Calculated properties

Experiment gives Mg2Ge (Fm-3m) a formation enthalpy of -115.2 kJ/mol, or -0.398 eV/atom (cubic, 298 K). MACE-MPA-0 (machine-learned potential) predicts that antifluorite Mg2Ge (space group Fm-3m) has an E_f of -0.3 eV/atom.
r²SCAN gives Be2Mg3Se2Te3 (space group R3m) an E_f of -0.9 eV/atom.
GGA-PBEsol predicts that Mo2Co3Al (space group P6_3/mmc) has an E_f of -0.2 eV/atom.
BEEF-vdW predicts that Rb2ZnH4 (space group I4/mmm) has an E_f of -0.1 eV/atom.